Calculated properties

HISS run on an O vacancy in amorphous InGaZnO4 of low density (4.75 g/cm³), 168-atom sample no. 8, Fermi level at the conduction band minimum, against ½O2 (remark: a learned potential made the glass; not checked against measurements; corrected for the glass's own relaxation) finished: lowest defect formation energy over all sites, charge state +2 = 3.62 eV